Calculated properties

bare monoclinic HfO2(-111), F atom (in F4W; bonded to W; F-W 1.85 Å) of the adsorbed product of the step WF5* → WF4* + F* (earlier: WF6 dissociates at its bond to F), coverage 0.76 per nm²; r2SCAN on r2SCAN+rVV10 geometries (remark: the product may have lower forms); ground-state Bader charge of F -0.60 e